Calculated properties

* CH3CH2CHC(ads) → CH3CHCHC(ads) + H(ads) on the Rh(111) surface: optB88-vdW//rev-vdW-DF2 (remark: not checked against measurements) reaction energy (each species adsorbed separately) 0.10 eV